Relaxed structures from a DFT study of HCOOH adsorbed on Ru(10-15) precovered with 1.2 dmpd per nm²

They can include metastable forms and reference structures, such as a clean host or a free molecule. Learned potentials proposed many of the starting structures, and made any amorphous part.

A slab (C15H24O2Ru100), relaxed in rev-vdW-DF2 with the first 50 atoms held:
141
Lattice="14.2115 0 0 -6.4626 11.9131 0 0 0 25" pbc="T T F"
Ru 7.378 0.919 6
Ru 6.086 3.301 6
Ru 4.793 5.684 6
Ru 3.501 8.067 6
Ru 2.208 10.449 6
Ru 0.273 0.148 6.134
Ru -1.02 2.53 6.134
Ru -2.312 4.913 6.134
Ru -3.605 7.296 6.134
Ru -4.897 9.678 6.134
Ru 4.793 1.058 6.803
Ru 3.501 3.441 6.803
Ru 2.208 5.824 6.803
Ru 0.916 8.206 6.803
Ru -0.377 10.589 6.803
Ru 11.899 0.287 6.937
Ru 10.607 2.67 6.937
Ru 9.314 5.053 6.937
Ru 8.022 7.435 6.937
Ru 6.729 9.818 6.937
Ru 2.208 1.198 7.607
Ru 0.916 3.581 7.607
Ru -0.377 5.963 7.607
Ru -1.669 8.346 7.607
Ru -2.962 10.729 7.607
Ru 9.314 0.427 7.741
Ru 8.022 2.81 7.741
Ru 6.729 5.192 7.741
Ru 5.437 7.575 7.741
Ru 4.144 9.957 7.741
Ru -0.377 1.338 8.411
Ru -1.669 3.72 8.411
Ru -2.962 6.103 8.411
Ru -4.254 8.485 8.411
Ru -5.547 10.868 8.411
Ru 6.729 0.567 8.544
Ru 5.437 2.949 8.544
Ru 4.144 5.332 8.544
Ru 2.852 7.714 8.544
Ru 1.559 10.097 8.544
Ru 11.25 1.477 9.214
Ru 9.957 3.86 9.214
Ru 8.665 6.242 9.214
Ru 7.372 8.625 9.214
Ru 6.08 11.008 9.214
Ru 4.144 0.706 9.348
Ru 2.852 3.089 9.348
Ru 1.559 5.471 9.348
Ru 0.267 7.854 9.348
Ru -1.026 10.237 9.348
Ru 8.675 1.622 10.02
Ru 7.373 4.006 10.018
Ru 6.088 6.388 10.016
Ru 4.795 8.765 10.014
Ru 3.5 11.144 10.019
Ru 1.56 0.851 10.116
Ru 0.272 3.231 10.123
Ru -1.021 5.617 10.123
Ru -2.313 7.992 10.117
Ru -3.604 10.382 10.11
Ru 6.083 1.754 10.77
Ru 4.785 4.141 10.793
Ru 3.494 6.522 10.795
Ru 2.203 8.906 10.793
Ru 0.909 11.293 10.771
Ru 8.015 10.516 10.945
Ru 13.181 0.978 10.95
Ru 11.896 3.367 10.951
Ru 10.59 5.751 10.959
Ru 9.311 8.126 10.954
Ru 3.465 1.889 11.615
Ru -0.401 9.026 11.613
Ru -1.683 11.426 11.626
Ru 10.586 1.105 11.712
Ru 9.285 3.489 11.728
Ru 2.182 4.264 11.658
Ru 8.011 5.882 11.724
Ru 0.893 6.658 11.655
Ru 6.724 8.273 11.712
Ru 5.424 10.65 11.72
Ru -0.399 4.411 12.335
Ru -1.687 6.826 12.342
Ru -2.974 9.187 12.317
Ru -4.268 11.566 12.319
Ru 0.855 2.01 12.352
Ru 8.002 1.257 12.453
Ru 6.691 3.634 12.463
Ru 5.376 5.996 12.479
Ru 4.081 8.387 12.478
Ru 2.817 10.773 12.463
Ru 12.596 2.229 13.13
Ru 10.024 7.003 13.143
Ru 8.765 9.38 13.133
Ru 7.433 11.711 13.147
Ru 11.289 4.572 13.156
Ru 2.901 6.196 13.232
Ru 5.453 1.431 13.293
Ru 4.173 3.821 13.256
Ru 1.603 8.56 13.26
Ru 0.294 10.939 13.292
C 11.085 3.334 14.883
H 8.069 6.402 14.916
H 5.832 10.434 14.91
O 11.846 2.263 15.015
H 7.142 8.523 15.018
C 9.091 6.773 15.06
C 8.1 9.054 15.118
C 6.689 11.101 15.065
C 4.619 2.204 15.165
H 10.034 3.259 15.205
C 0.531 9.816 15.161
C 6.037 0.178 15.309
H 8.971 0.645 15.272
H 7.999 2.354 15.343
C 9.261 8.194 15.266
C 7.981 10.497 15.273
H 3.723 1.604 15.356
C 5.936 1.628 15.383
O 11.633 4.567 15.401
H -0.454 9.382 15.37
C 0.752 11.238 15.376
H -1.379 11.562 15.43
H 4.502 3.26 15.489
H -1.606 4.434 15.466
H 1.365 9.153 15.478
H 12.918 0.104 15.619
H 6.772 3.591 15.635
H 9.735 6.11 15.648
H -3.218 9.519 15.559
H -4.189 11.262 15.559
H 2.851 10.873 15.65
C 7.044 2.545 15.846
C 2.128 11.685 15.818
H 0.978 0.495 15.93
H -2.933 7.809 15.917
C -3.677 8.616 15.979
C -5.195 11.35 15.985
H 8.589 0.012 16.896
H 7.199 2.441 16.935
H -3.893 8.806 17.046
H -5.142 11.059 17.049

A slab (C15H24O2Ru100), relaxed in rev-vdW-DF2 with the first 50 atoms held:
141
Lattice="14.2115 0 0 -6.4626 11.9131 0 0 0 25" pbc="T T F"
Ru 7.378 0.919 6
Ru 6.086 3.301 6
Ru 4.793 5.684 6
Ru 3.501 8.067 6
Ru 2.208 10.449 6
Ru 0.273 0.148 6.134
Ru -1.02 2.53 6.134
Ru -2.312 4.913 6.134
Ru -3.605 7.296 6.134
Ru -4.897 9.678 6.134
Ru 4.793 1.058 6.803
Ru 3.501 3.441 6.803
Ru 2.208 5.824 6.803
Ru 0.916 8.206 6.803
Ru -0.377 10.589 6.803
Ru 11.899 0.287 6.937
Ru 10.607 2.67 6.937
Ru 9.314 5.053 6.937
Ru 8.022 7.435 6.937
Ru 6.729 9.818 6.937
Ru 2.208 1.198 7.607
Ru 0.916 3.581 7.607
Ru -0.377 5.963 7.607
Ru -1.669 8.346 7.607
Ru -2.962 10.729 7.607
Ru 9.314 0.427 7.741
Ru 8.022 2.81 7.741
Ru 6.729 5.192 7.741
Ru 5.437 7.575 7.741
Ru 4.144 9.957 7.741
Ru -0.377 1.338 8.411
Ru -1.669 3.72 8.411
Ru -2.962 6.103 8.411
Ru -4.254 8.485 8.411
Ru -5.547 10.868 8.411
Ru 6.729 0.567 8.544
Ru 5.437 2.949 8.544
Ru 4.144 5.332 8.544
Ru 2.852 7.714 8.544
Ru 1.559 10.097 8.544
Ru 11.25 1.477 9.214
Ru 9.957 3.86 9.214
Ru 8.665 6.242 9.214
Ru 7.372 8.625 9.214
Ru 6.08 11.008 9.214
Ru 4.144 0.706 9.348
Ru 2.852 3.089 9.348
Ru 1.559 5.471 9.348
Ru 0.267 7.854 9.348
Ru -1.026 10.237 9.348
Ru 8.669 1.624 10.024
Ru 7.378 4.003 10.016
Ru 6.083 6.385 10.014
Ru 4.793 8.766 10.023
Ru 3.506 11.154 10.024
Ru 1.564 0.851 10.122
Ru 0.275 3.23 10.123
Ru -1.023 5.612 10.116
Ru -2.314 7.997 10.115
Ru -3.606 10.374 10.114
Ru 6.078 1.759 10.796
Ru 4.785 4.14 10.795
Ru 3.491 6.522 10.797
Ru 2.202 8.911 10.773
Ru 0.913 11.285 10.772
Ru 11.89 3.362 10.948
Ru 10.594 5.745 10.941
Ru 9.299 8.128 10.936
Ru 8.007 10.509 10.937
Ru 13.18 0.99 10.957
Ru 0.879 6.641 11.618
Ru -0.395 9.036 11.626
Ru -1.706 11.417 11.614
Ru 10.574 1.114 11.743
Ru 3.476 1.885 11.655
Ru 9.284 3.494 11.728
Ru 2.184 4.274 11.656
Ru 7.99 5.883 11.714
Ru 6.697 8.254 11.719
Ru 5.4 10.644 11.737
Ru -0.42 4.408 12.338
Ru -1.684 6.795 12.315
Ru -2.957 9.191 12.317
Ru -4.268 11.563 12.319
Ru 0.871 2.011 12.351
Ru 7.979 1.251 12.468
Ru 6.67 3.613 12.48
Ru 5.37 6.006 12.482
Ru 4.097 8.389 12.472
Ru 2.83 10.788 12.461
Ru 12.591 2.223 13.123
Ru 11.284 4.609 13.101
Ru 10.027 6.959 13.144
Ru 8.719 9.376 13.143
Ru 7.43 11.704 13.104
Ru 4.189 3.812 13.231
Ru 5.459 1.441 13.262
Ru 2.888 6.181 13.257
Ru 1.577 8.547 13.298
Ru 0.271 10.954 13.296
H 11.752 0.13 14.407
C 10.021 5.701 14.964
C 7.685 9.999 14.979
H 9.018 5.273 15.056
H 8.112 7.445 15.129
C 9.075 7.969 15.146
H 6.774 9.399 15.078
C -0.599 11.763 15.139
O 12.214 2.311 15.239
C 1.651 7.392 15.151
H 10.82 5.01 15.317
H 0.643 6.978 15.266
C 10.234 7.104 15.279
C 8.977 9.413 15.281
C 0.753 9.692 15.306
H 7.556 11.046 15.326
H -1.518 11.2 15.319
O 11.555 0.15 15.421
H -2.219 8.394 15.352
C 1.898 8.798 15.417
H -0.218 9.188 15.367
H -3.182 10.113 15.433
C 0.69 11.142 15.401
H 5.779 0.911 15.466
H 2.442 6.693 15.496
H 3.686 10.064 15.477
H 2.772 11.782 15.466
H 8.046 1.161 15.669
H -4.412 11.35 15.712
H -1.925 6.698 15.755
H 3.957 8.355 15.82
C 8.266 0.108 15.909
C 11.786 1.349 15.892
C -2.647 7.522 15.862
C -4.165 10.291 15.88
C 3.251 9.187 15.963
H -2.746 7.762 16.935
H 8.354 0.014 17.007
H 11.567 1.448 16.966
H 3.181 9.395 17.047
H -4.085 10.119 16.969

A slab (C15H24O2Ru100), relaxed in rev-vdW-DF2 with the first 50 atoms held:
141
Lattice="14.2115 0 0 -6.4626 11.9131 0 0 0 25" pbc="T T F"
Ru 7.378 0.919 6
Ru 6.086 3.301 6
Ru 4.793 5.684 6
Ru 3.501 8.067 6
Ru 2.208 10.449 6
Ru 0.273 0.148 6.134
Ru -1.02 2.53 6.134
Ru -2.312 4.913 6.134
Ru -3.605 7.296 6.134
Ru -4.897 9.678 6.134
Ru 4.793 1.058 6.803
Ru 3.501 3.441 6.803
Ru 2.208 5.824 6.803
Ru 0.916 8.206 6.803
Ru -0.377 10.589 6.803
Ru 11.899 0.287 6.937
Ru 10.607 2.67 6.937
Ru 9.314 5.053 6.937
Ru 8.022 7.435 6.937
Ru 6.729 9.818 6.937
Ru 2.208 1.198 7.607
Ru 0.916 3.581 7.607
Ru -0.377 5.963 7.607
Ru -1.669 8.346 7.607
Ru -2.962 10.729 7.607
Ru 9.314 0.427 7.741
Ru 8.022 2.81 7.741
Ru 6.729 5.192 7.741
Ru 5.437 7.575 7.741
Ru 4.144 9.957 7.741
Ru -0.377 1.338 8.411
Ru -1.669 3.72 8.411
Ru -2.962 6.103 8.411
Ru -4.254 8.485 8.411
Ru -5.547 10.868 8.411
Ru 6.729 0.567 8.544
Ru 5.437 2.949 8.544
Ru 4.144 5.332 8.544
Ru 2.852 7.714 8.544
Ru 1.559 10.097 8.544
Ru 11.25 1.477 9.214
Ru 9.957 3.86 9.214
Ru 8.665 6.242 9.214
Ru 7.372 8.625 9.214
Ru 6.08 11.008 9.214
Ru 4.144 0.706 9.348
Ru 2.852 3.089 9.348
Ru 1.559 5.471 9.348
Ru 0.267 7.854 9.348
Ru -1.026 10.237 9.348
Ru 8.669 1.624 10.024
Ru 7.379 4.003 10.016
Ru 6.083 6.385 10.014
Ru 4.794 8.766 10.024
Ru 3.507 11.154 10.024
Ru 1.565 0.851 10.122
Ru 0.275 3.23 10.123
Ru -1.022 5.612 10.116
Ru -2.314 7.998 10.115
Ru -3.606 10.374 10.113
Ru 6.078 1.759 10.796
Ru 4.786 4.141 10.795
Ru 3.491 6.522 10.797
Ru 2.202 8.911 10.773
Ru 0.913 11.285 10.773
Ru 11.891 3.362 10.948
Ru 10.594 5.745 10.941
Ru 9.299 8.127 10.935
Ru 8.008 10.509 10.938
Ru 13.18 0.989 10.957
Ru 0.88 6.641 11.618
Ru -0.394 9.036 11.627
Ru -1.705 11.418 11.615
Ru 10.574 1.114 11.742
Ru 3.477 1.885 11.655
Ru 9.284 3.494 11.728
Ru 2.184 4.274 11.656
Ru 7.99 5.883 11.714
Ru 6.698 8.255 11.719
Ru 5.401 10.644 11.738
Ru -0.42 4.408 12.338
Ru -1.683 6.795 12.315
Ru -2.956 9.191 12.317
Ru -4.266 11.564 12.317
Ru 0.871 2.011 12.351
Ru 7.98 1.252 12.467
Ru 6.67 3.614 12.48
Ru 5.37 6.006 12.482
Ru 4.098 8.389 12.472
Ru 2.83 10.789 12.46
Ru 12.59 2.222 13.124
Ru 11.283 4.608 13.101
Ru 10.029 6.959 13.143
Ru 8.722 9.377 13.142
Ru 7.433 11.705 13.104
Ru 4.189 3.812 13.231
Ru 5.46 1.442 13.263
Ru 2.888 6.181 13.257
Ru 1.579 8.549 13.298
Ru 0.273 10.955 13.297
H 11.806 0.124 14.436
C 10.024 5.704 14.965
C 7.728 10.025 14.994
H 9.016 5.286 15.06
H 8.132 7.467 15.149
H 6.814 9.435 15.12
C -0.567 11.787 15.145
O 12.223 2.321 15.242
C 1.659 7.403 15.156
C 9.101 7.981 15.151
H 10.816 5.004 15.313
H 0.65 6.995 15.278
C 10.252 7.105 15.278
H -2.183 8.372 15.344
C 9.02 9.427 15.275
C 0.774 9.71 15.308
H 7.619 11.076 15.334
H -1.486 11.231 15.348
C 1.915 8.809 15.414
H -0.199 9.212 15.386
H -3.129 10.105 15.361
C 0.722 11.16 15.393
H 2.804 11.804 15.386
O 11.608 0.15 15.451
H 5.824 0.939 15.464
H 2.447 6.701 15.498
H 3.703 10.077 15.481
H 8.086 1.177 15.649
H -4.337 11.358 15.67
H -1.912 6.675 15.753
H 3.978 8.362 15.79
C -4.097 10.297 15.838
C 8.315 0.122 15.869
C 11.819 1.358 15.907
C -2.623 7.508 15.857
C 3.273 9.191 15.954
H -2.718 7.753 16.93
H -3.985 10.131 16.925
H 8.447 0.016 16.962
H 11.606 1.465 16.982
H 3.211 9.379 17.042

A slab (C15H24O2Ru100), relaxed in rev-vdW-DF2 with the first 50 atoms held:
141
Lattice="14.2115 0 0 -6.4626 11.9131 0 0 0 25" pbc="T T F"
Ru 7.378 0.919 6
Ru 6.086 3.301 6
Ru 4.793 5.684 6
Ru 3.501 8.067 6
Ru 2.208 10.449 6
Ru 0.273 0.148 6.134
Ru -1.02 2.53 6.134
Ru -2.312 4.913 6.134
Ru -3.605 7.296 6.134
Ru -4.897 9.678 6.134
Ru 4.793 1.058 6.803
Ru 3.501 3.441 6.803
Ru 2.208 5.824 6.803
Ru 0.916 8.206 6.803
Ru -0.377 10.589 6.803
Ru 11.899 0.287 6.937
Ru 10.607 2.67 6.937
Ru 9.314 5.053 6.937
Ru 8.022 7.435 6.937
Ru 6.729 9.818 6.937
Ru 2.208 1.198 7.607
Ru 0.916 3.581 7.607
Ru -0.377 5.963 7.607
Ru -1.669 8.346 7.607
Ru -2.962 10.729 7.607
Ru 9.314 0.427 7.741
Ru 8.022 2.81 7.741
Ru 6.729 5.192 7.741
Ru 5.437 7.575 7.741
Ru 4.144 9.957 7.741
Ru -0.377 1.338 8.411
Ru -1.669 3.72 8.411
Ru -2.962 6.103 8.411
Ru -4.254 8.485 8.411
Ru -5.547 10.868 8.411
Ru 6.729 0.567 8.544
Ru 5.437 2.949 8.544
Ru 4.144 5.332 8.544
Ru 2.852 7.714 8.544
Ru 1.559 10.097 8.544
Ru 11.25 1.477 9.214
Ru 9.957 3.86 9.214
Ru 8.665 6.242 9.214
Ru 7.372 8.625 9.214
Ru 6.08 11.008 9.214
Ru 4.144 0.706 9.348
Ru 2.852 3.089 9.348
Ru 1.559 5.471 9.348
Ru 0.267 7.854 9.348
Ru -1.026 10.237 9.348
Ru 8.668 1.623 10.019
Ru 7.376 4.005 10.014
Ru 6.089 6.387 10.017
Ru 4.794 8.762 10.019
Ru 3.502 11.149 10.019
Ru 1.564 0.856 10.119
Ru 0.273 3.229 10.124
Ru -1.027 5.617 10.12
Ru -2.311 7.993 10.117
Ru -3.607 10.38 10.109
Ru 6.076 1.758 10.794
Ru 4.787 4.142 10.792
Ru 3.492 6.521 10.796
Ru 2.203 8.913 10.77
Ru 0.913 11.285 10.771
Ru 8.014 10.514 10.942
Ru 13.182 0.981 10.95
Ru 11.892 3.368 10.952
Ru 10.593 5.75 10.963
Ru 9.313 8.123 10.954
Ru 3.483 1.891 11.65
Ru 0.884 6.645 11.621
Ru -0.389 9.036 11.625
Ru -1.7 11.423 11.611
Ru 10.586 1.103 11.71
Ru 9.287 3.493 11.727
Ru 2.178 4.27 11.66
Ru 8.015 5.884 11.721
Ru 6.719 8.272 11.716
Ru 5.419 10.65 11.719
Ru -0.403 4.409 12.335
Ru -1.682 6.829 12.34
Ru -2.974 9.189 12.316
Ru -4.273 11.567 12.321
Ru 0.857 2.01 12.355
Ru 7.979 1.255 12.462
Ru 6.676 3.613 12.476
Ru 5.37 6.008 12.479
Ru 4.107 8.39 12.466
Ru 2.831 10.788 12.455
Ru 12.595 2.227 13.128
Ru 10.03 7.005 13.146
Ru 8.768 9.381 13.131
Ru 7.433 11.713 13.146
Ru 4.191 3.818 13.228
Ru 11.285 4.57 13.159
Ru 5.464 1.445 13.26
Ru 2.895 6.182 13.259
Ru 1.587 8.56 13.295
Ru 0.279 10.962 13.29
C 11.036 3.297 14.858
H 8.081 6.412 14.929
H 5.871 10.444 14.928
O 11.801 2.228 14.994
H 7.165 8.54 15.033
H 9.975 3.209 15.139
C 9.105 6.781 15.068
C 8.126 9.067 15.126
C 6.724 11.116 15.077
C -0.549 11.784 15.149
C 1.758 7.448 15.172
H 9.288 0.042 15.28
H 0.762 7.026 15.346
C 9.283 8.2 15.269
C 0.831 9.742 15.308
C 8.015 10.51 15.278
O 11.569 4.52 15.415
C 1.99 8.865 15.393
H -0.135 9.233 15.416
H 3.71 10.218 15.407
H -1.448 11.196 15.361
C 0.763 11.193 15.375
H 5.81 0.933 15.467
H -1.675 4.375 15.511
H 2.575 6.773 15.503
H -4.153 11.287 15.534
H 12.953 0.118 15.631
H -3.198 9.526 15.554
H 8.05 1.238 15.664
H 9.75 6.116 15.653
H 4.09 8.508 15.656
C 8.347 0.19 15.825
H 1.014 0.508 15.931
H -2.906 7.816 15.904
C 3.353 9.296 15.877
C -3.651 8.622 15.974
C -5.153 11.363 15.976
H 8.547 0.053 16.902
H -3.86 8.808 17.043
H 3.338 9.453 16.971
H -5.083 11.068 17.038
